Within r²SCAN+U, trigonal iron technetium oxide (Fe₂TcO₅) in P3̄c1 is found to have a calculated direct band gap of 0.55 eV.
monoclinic yttrium copper oxide (Y₂CuO₄) in P2₁/c was studied in HSE06, where its highest magnetic moment on any atom equals 0.66 μ_B, its volume magnetization μ_0M equals 0.00 T and its energy gain of the FM state over the most stable alternative spin configuration equals -131.4 meV per magnetic atom.
trigonal niobium germanide (NbGe₆) in P3 was studied in r²SCAN, where its mean atomic volume equals 22 Å³/atom.
SrSO4 in I41/a was studied in r²SCAN, where its magnetic moment equals 0.0 μ_B/atom.